DFT results

Compound, Space group, Method, In4NP3–Al4NP3 mixing energy (Cm endmembers as reference) [meV/atom]
AlIn3NP3, "Cm, No. 8", PBE0, -35.43